According to DFT-r2SCAN, AuOs on amorphous Al2O3 (remark: a learned potential made the glass; this method failed a lab check: effective work function on HfO₂) has an effective workfunction Φ_eff of 4.73 eV. At the DFT-r2SCAN level, a film of BaTl on amorphous HfO2 (remark: a learned potential made the glass; this method failed a lab check: effective work function on HfO₂) shows an effective workfunction Φ_eff of 3.26 eV. According to DFT-r2SCAN, Au3Ba on amorphous Al2O3 (remark: a learned potential made the glass; this method failed a lab check: effective work function on HfO₂) has an effective workfunction Φ_eff of 3.46 eV. At the DFT-r2SCAN level, a film of Sr3Pt on amorphous SiO2 (remark: a learned potential made the glass) shows an effective workfunction Φ_eff of 2.89 eV and a separated-electrode WF of 2.57 eV. At the DFT-r2SCAN level, a film of Pt3Be on amorphous HfO2 (remark: a learned potential made the glass; this method failed a lab check: effective work function on HfO₂) shows an effective workfunction Φ_eff of 4.81 eV. According to DFT-r2SCAN, TiSi3 on amorphous ZrO2 (remark: a learned potential made the glass; this method failed a lab check: effective work function on HfO₂) has an effective workfunction Φ_eff of 4.02 eV. At the DFT-r2SCAN level, a film of HfPt on amorphous ZrO2 (remark: a learned potential made the glass; this method failed a lab check: effective work function on HfO₂) shows an effective workfunction Φ_eff of 3.75 eV. At the DFT-r2SCAN level, a film of Pd3Al on amorphous HfO2 (remark: a learned potential made the glass; this method failed a lab check: effective work function on HfO₂) shows an effective workfunction Φ_eff of 4.40 eV. According to DFT-r2SCAN, a film of Pt3Cu on amorphous Al2O3 (remark: a learned potential made the glass; this method failed a lab check: effective work function on HfO₂) has an effective workfunction Φ_eff of 5.23 eV. According to DFT-r2SCAN, a film of Sb3Hf on amorphous ZrO2 (remark: a learned potential made the glass; this method failed a lab check: effective work function on HfO₂) has an effective workfunction Φ_eff of 4.16 eV. At the DFT-r2SCAN level, a film of AuCa on amorphous Al2O3 (remark: a learned potential made the glass; this method failed a lab check: effective work function on HfO₂) shows an effective workfunction Φ_eff of 3.34 eV. According to DFT-r2SCAN, Pt3Ti on amorphous Al2O3 (remark: a learned potential made the glass; this method failed a lab check: effective work function on HfO₂) has an effective workfunction Φ_eff of 4.88 eV. At the DFT-r2SCAN level, Os3Hf on amorphous Al2O3 (remark: a learned potential made the glass; this method failed a lab check: effective work function on HfO₂) shows an effective workfunction Φ_eff of 4.01 eV. According to DFT-r2SCAN, Ta on amorphous ZrO2 (remark: a learned potential made the glass; this method failed a lab check: effective work function on HfO₂) has an effective workfunction Φ_eff of 3.96 eV. According to DFT-r2SCAN, a film of Be3Hf on amorphous ZrO2 (remark: a learned potential made the glass; this method failed a lab check: effective work function on HfO₂) has an effective workfunction Φ_eff of 3.67 eV. At the DFT-r2SCAN level, Re on amorphous SiO2 (remark: a learned potential made the glass) shows an effective workfunction Φ_eff of 4.22 eV, a separated-electrode WF of 4.46 eV and an unrelaxed W_sep of 1.18 J m⁻². According to DFT-r2SCAN, a film of Ti on amorphous ZrO2 (remark: a learned potential made the glass; this method failed a lab check: effective work function on HfO₂) has an effective workfunction Φ_eff of 3.74 eV. According to DFT-r2SCAN, a film of IrLa on amorphous Al2O3 (remark: a learned potential made the glass; this method failed a lab check: effective work function on HfO₂) has an effective workfunction Φ_eff of 3.40 eV. According to DFT-r2SCAN, a film of HfNi on amorphous HfO2 (remark: a learned potential made the glass; this method failed a lab check: effective work function on HfO₂) has an effective workfunction Φ_eff of 3.49 eV. According to DFT-r2SCAN, Al3Pt on amorphous Al2O3 (remark: a learned potential made the glass; this method failed a lab check: effective work function on HfO₂) has an effective workfunction Φ_eff of 3.68 eV. According to DFT-r2SCAN, BaHf on amorphous ZrO2 (remark: a learned potential made the glass; this method failed a lab check: effective work function on HfO₂) has an effective workfunction Φ_eff of 3.53 eV. According to DFT-r2SCAN, a film of IrTc on amorphous Al2O3 (remark: a learned potential made the glass; this method failed a lab check: effective work function on HfO₂) has an effective workfunction Φ_eff of 4.56 eV. At the DFT-r2SCAN level, a film of BaSn on amorphous SiO2 (remark: a learned potential made the glass) shows an effective workfunction Φ_eff of 2.86 eV, a separated-electrode WF of 2.32 eV and an unrelaxed W_sep of 1.64 J m⁻².